Computed values

compound & space group & case & method & remark & result \\
\hline
non-crystalline InGaZnO$_4$ & - & Ga atom (bonded to 4 O; 3.43 Å from the defect) at an O vacancy holding two H (charge 0; as two H on metals; the missing O was bonded to 1 In, 1 Ga and 1 Zn; nearest metals Ga at 1.8 Å, Zn at 2.2 Å, In at 2.3 Å, Zn at 2.8 Å and Ga at 3.6 Å) & LAK on r²SCAN geometries & such values missed their lab check; a learned potential made the glass; includes a lasting rearrangement of the glass; the sign means little, as η is near 1 & gallium-71 quadrupolar coupling C_Q -13.3 MHz \\
CH$_3$CH$_2$I on the (111) surface of iridium & - & - & RPBE//rev-vdW-DF2 & the same calculation in rev-vdW-DF2 missed its lab check & adsorption energy E$_{ads}$ (negative = bound) -0.15 eV; E$_f$ [CH$_4$(g)/HI(g)/H$_2$(g) reference] 1.31 eV \\
interstitial N at the coincidence interface of tetragonal MoSi2(110) with β-Si3N4(0001) & - & lowest-energy interstitial position, area per solute 0.53 nm², commensurate at 3:1 surface cells, twist angle of 29.9°, in-plane strains of 3.1% and 2.8% in Si$_3$N$_4$ & r2SCAN meta-GGA & not checked against measurements; an idealized interface, with no sites tried inside the Si3N4 & energy of the segregated solute minus that of the solute at an interstitial site in bulk MoSi$_2$ -3.78 eV \\
amorphous indium gallium oxide with an atomic In:Ga ratio of 3:1 & - & O atom (bonded to 4 In; 3.67 Å from the defect) at an O vacancy (charge +2; the missing O was bonded to 3 In and 1 Ga; nearest metals In at 2.2 Å, Ga at 2.3 Å, In at 2.3 Å, In at 2.8 Å and Ga at 3.1 Å) & r2SCAN meta-GGA & such values missed their lab check; a learned potential made the glass & C_Q (e²qQ/h) of ¹⁷O 2.21 MHz; asymmetry parameter η of the electric field gradient tensor 0.59 \\
amorphous In-Ga oxide (In:Ga = 1:5) & - & In atom (neighbours O at 2.06, 2.07, 2.11, 2.15 and 2.23 Å; nearest metal Ga at 3.08 Å; 3.52 Å from the defect) at an O vacancy (charge +1; the missing O was bonded to 4 Ga; nearest metals Ga at 1.9 Å, Ga at 2.2 Å, Ga at 2.3 Å, Ga at 2.4 Å and Ga at 3.5 Å) & r2SCAN meta-GGA & not checked against measurements; a learned potential made the glass; it may ionize in a larger cell; this method's Ga and In couplings were 30 to 70% too small in two measured radicals; the isotropic part lacks core polarization; this form is never the stable one in HSE06 & Fermi contact term for ¹¹⁵In 120 MHz; smallest-magnitude principal value of the ¹¹⁵In hyperfine tensor 120 MHz; principal hyperfine parameter A$_{ii}$ of ¹¹⁵In (second largest in magnitude) 120 MHz; ¹¹⁵In HFCC (largest-magnitude principal component) 121 MHz \\
a parallel bilayer of WSe2 sliding from AbA BcB to AbA CaC stacking & - & at -1% biaxial strain, sites lettered from the bottom, anions in capitals & rev-vdW-DF2 & not checked against measurements & fixed lattice constant (a = (1 + ε)a$_{monolayer}$ at the applied strain ε) 3.266 Å; change in electrostatic potential difference across the slab (vacuum above minus vacuum below) 98.5 mV; magnitude of ΔP_2D/2 on switching (out-of-plane dipole per unit area) 0.436 pC/m; single-layer 2D elastic constant C$_{11}$ 135.1 N/m; single-layer 2D elastic constant C$_{12}$ 24.2 N/m \\
gas-phase electron-impact dissociative ionization ReO$_2$(NH$_2$) + e⁻ → O⁺ + ReO(NH$_2$) + 2e⁻ & - & - & ωB97M-V//ωB97X-D3(BJ) & not checked against measurements & E$_{th}$ (thermochemical, 0 K) 20.84 eV \\
wurtzite AlN co-doped with Li (2.08% of cation sites) and Hf (4.17% of cation sites) & - & no applied stress, one SQS realization with cell contents Al$_{45}$Hf$_2$LiN$_{48}$ & DFT (PBEsol) & - & κ$_⊥$ (static, perpendicular to c, fixed strain) 8.58; c-axis static dielectric constant, strain-clamped 10.54 \\
a-SiO$_2$ (normal density, bond-switching model) & - & one Ar atom, at the migration bottleneck of one glass model, inside a ring with 7 Si and 7 O members, centred 2.22 Å from the nearest atom before gas insertion, tightest contact 2.62 Å from guest Ar to host O & r²SCAN+rVV10 & the glass is a bond-switching model & jump length across the barrier 5.6 Å; maximum host-atom displacement between the endpoints of the migration step 0.1 Å; single-hop migration barrier from the shallower site (coarser settings) 1.40 eV; diffusion barrier of that individual hop from its more stable site, with coarser settings 1.59 eV \\
the reaction Ti(N(CH3)2)2(HCl)(NH2)Cl* → Ti(N(CH3)2)2(NH2)Cl* + HCl* on N/Ti-terminated TiN(100) & - & - & RPBE//rev-vdW-DF2 & freeing the products takes more than this barrier; only an estimate, as no saddle converged; a reactant or product has no intact minimum; the top lies below the separated reactants or products & activation barrier relative to the adsorbed reactant -0.14 eV \\
reaction step from N(CH$_3$)$_2$* and N$_2$H$_4$* to HN(CH$_3$)$_2$* and NH$_2$NH* on the Mo(111) facet & - & - & optB88-vdW//rev-vdW-DF2 & the same calculation in rev-vdW-DF2 missed its lab check & E$_{TS}$ − E$_{IS}$, with the reactants adsorbed separately as the initial state 0.32 eV \\
disordered RuO$_2$ adlayer on Ru(0001) with surface OH coverage of 3.8 per nm² (model of native RuOx on Ru) & - & HfCl4 adsorbed, surface cell area 1.57 nm² & r²SCAN+rVV10 & includes a change of the surface's moments; one patch of a glass that a learned potential made & minimum interatomic distance between Hf of the adsorbed molecule and O of the substrate surface 2.04 Å; minimum interatomic distance between Cl of the adsorbed molecule and Ru of the substrate surface 2.39 Å; maximum Hf-Cl bond strain in the molecule on adsorption 14 %; net molecular charge in the adsorbed state (Bader partitioning) 0.15 e \\
polar orthorhombic (Pca21) Hf0.5Zr0.5O2 & - & (011) film at -1% biaxial strain, one quasi-random Hf16Zr16O64 cell & DFT (PBEsol) & not checked against measurements & mean strain-clamped static permittivity, electronic plus ionic 23.5; through-thickness static dielectric constant at fixed strain 25.3; average high-frequency dielectric constant ε$_∞$ 5.34; ε$_a$ at fixed strain (static, long axis) 20.5; low-frequency dielectric constant along [010], clamped cell 26.2; static k value along the polar c axis at fixed strain 23.9 \\
neutral Cd atom interacting with a neutral Xe atom in vacuum & - & lowest-energy spin-unrestricted solution found & scalar-relativistic r²SCAN & - & difference between the numbers of majority- and minority-spin electrons at 1.5 Å 0.00; difference between the numbers of majority- and minority-spin electrons at 1.6 Å 0.00; difference between the numbers of majority- and minority-spin electrons at 1.8 Å 0.00; difference between the numbers of majority- and minority-spin electrons at 2 Å 0.00; difference between the numbers of majority- and minority-spin electrons at 2.2 Å 0.00; difference between the numbers of majority- and minority-spin electrons at 2.4 Å 0.00 \\
Zr$_5$Pt$_3$ & P6$_3$/mcm & structure optimized with r2SCAN & LAK & - & product of bulk resistivity and electron mean free path for current along a, with constant mean free path 34.0 ×10⁻¹⁶ Ω m²; ρλ along the c axis at constant λ 11.7 ×10⁻¹⁶ Ω m²; ρλ (constant λ, from direction-averaged σ) 20.8 ×10⁻¹⁶ Ω m² \\
4H-SiC & P6$_3$mc & $\mathrm{B_{Si}}$–$\mathrm{Vac_{Si}}$ center, h-site Si next to h-site Si, N↑ − N↓ equivalent to 1 μB with defect charge 0 and 0 μB with defect charge -1 & r²SCAN + one-dimensional multiphonon theory with HSE06 coupling & the same atoms are lower as another defect; may be a broken-symmetry spin state; the spin is unsure; from an extrapolated curve; other routes probably dominate; near or past the s-wave limit, so it only shows fast capture; such values missed their lab check badly, and real capture can be far faster & σ$_p$ (direct multiphonon, 300 K, q = -1) 4e-14 cm² \\
Mo lattice-matched in-plane to an Al(110) substrate & - & - & r²SCAN+rVV10 & this method missed its lab check on wetting & per-atom energy of deposited monolayer 1 relative to the unstrained bulk metal (negative if the film wets the substrate) 1.28 eV; formation energy per atom of monolayer 2 relative to the unstrained bulk metal 0.19 eV; formation energy per atom of monolayer 3 relative to the unstrained bulk metal 0.28 eV; areal energy cost of depositing the first monolayer from the bulk metal (negative if favorable) 1.83 J/m2; binding energy per atom of the first monolayer relative to free atoms (positive = bound) 4.70 eV; energy per atom to bury the first monolayer beneath the top substrate layer -1.54 eV \\
monoclinic HfO$_2$ & - & $\mathrm{Hf_{i}}$ defect, total magnetic moment 0 μB for q = +4 and 1 μB for q = +3 & r2SCAN meta-GGA & such energies were too low in their lab check & vertical emission energy for radiative electron capture at charge state +4 1.30 eV; vertical defect-to-conduction-band transition energy, initial charge +3 2.90 eV \\
initially bare Ni(100), after adsorbing 16.7 N per nm² & - & removal of one surface atom as Ni(g), 0.96 nm² cell & RPBE//r²SCAN+rVV10 & not checked against measurements; a rebuilt layer, which a real surface needn't reach; an upper bound; its electronic state is in doubt & removal energy of the most easily removed site found, with surface species providing any ligands 5.48 eV \\
GaN & - & $\mathrm{P_{N}}$ defect, neutral defects, 1 × 10²⁰ cm⁻³, directionally averaged & HSE06 (partly with r²SCAN force constants) + T-matrix and Boltzmann transport & the same calculation in r2SCAN missed its lab check & relative decrease in lattice thermal conductivity κ$_L$ at 300 K 31 %; additional thermal resistivity at 300 K 1.9 m K/kW \\
sublimation 1/2 In2(OtBu)6(s) → InC12H27O3(g) & - & molecular crystal, space group P-1, 1 formula unit per primitive cell, an ordered model of a disordered crystal & r²SCAN-D4//rev-vdW-DF2 & the same calculation in rev-vdW-DF2 missed its lab check on differences between like compounds & electronic energy change on sublimation (no vibrational terms) 177.7 kJ mol⁻¹; solid-to-gas enthalpy change at 298 K 172.8 kJ mol⁻¹ \\
amorphous In-Ga-Zn oxide (In:Ga:Zn = 4:2:3) & - & O atom (bonded to 1 In and 2 Zn; 3.65 Å from the defect) at an O vacancy holding one H (charge -1; as H on metal; the missing O was bonded to 3 In and 1 Zn; nearest metals In at 2.2 Å, In at 2.2 Å, Zn at 2.3 Å, In at 2.3 Å and Ga at 3.2 Å) & LAK on r²SCAN geometries & such values missed their lab check; a learned potential made the glass; it may ionize in a larger cell; metals trap two of the electrons, and in HSE06 such forms are almost never as stable as charge +1 & C_Q (e²qQ/h) of ¹⁷O 3.78 MHz \\
amorphous 5:1:3 indium-gallium-zinc oxide & - & H atom (neighbours In at 1.79 Å (which has 5 O), In at 2.38 Å (5 O); nearest O at 2.79 and 2.96 Å) at an O vacancy holding two H (charge 0; as two H on metals; the missing O was bonded to 3 In and 1 Zn; nearest metals In at 2.0 Å, In at 2.5 Å, Zn at 2.5 Å, In at 2.7 Å and In at 2.8 Å) & HSE06 on r²SCAN geometries & such values missed their lab check, which had only other elements; a learned potential made the glass; includes a lasting rearrangement of the glass & ²H quadrupole coupling constant C_Q 0.056 MHz; asymmetry parameter η of the electric field gradient tensor 0.13 \\
L12 Al3Sc(111) / 2 atomic planes of rock-salt TiN(001) / L12 Al3Sc(111) junction & - & in bottom-up order, commensurate supercell of 3:10:3 surface cells, at most 2.3% strain, no twist between close-packed rows, electrodes mutually aligned & RPBE & the same calculation in r2SCAN missed its lab check; an idealized interface & W$_{adh}$ of the upper Al$_3$Sc on TiN 0.88 J/m2 \\